We ran DFT (PBEsol) on a neutral nitrogen monovacancy (VN) (site 4 of 8) in GeSi2N4 (space group Pm) (28-atom simulation cell, with respect to the elemental phases) and found that its E_form is 2.58 eV.
When a neutral silicon monovacancy (VSi) (next to 3 Ge and 1 Si) in Si3Ge5 (space group Pmm2) (biaxial ε∥ = +0.75% in (100) ({110} in cubic indices), 32 atoms/cell, Ge-rich chemical potentials) is calculated with PET-OMAD-S (machine-learned potential), the E_form is 2.60 eV.